Simulation summary

LDA run on CdZn3O4 (space group P3m1), neutral Zn-on-Cd antisite, 32-atom cell, from the pure elements finished: defect formation enthalpy ΔHf = -1.2 eV
MACE-MPA-0+D3(BJ) (machine-learned potential) run on SrBr2 (space group #62), Sr_{i}^{0} defect, 24-atom cell, Br-rich finished: defect formation enthalpy ΔHf = 8.4 eV